Formula; Space group; Theory; Result
In5GaAs2Bi4; C2; r2SCAN+D3(BJ)-ATM+SOC; density of states within about 0.4 eV of the Fermi level 0.090 states/eV per atom
NbV3Pd8; C2/m; r2SCAN meta-GGA; "density of states within about 0.4 eV of the Fermi level 0.763 states/eV per atom; shear modulus (Hill average) 79.26 GPa; Young's modulus (Hill average) 211.4 GPa; Poisson's ratio (Hill average) 0.334; longitudinal speed of sound in a polycrystal 5.505 km/s; transverse speed of sound in a polycrystal 2.751 km/s"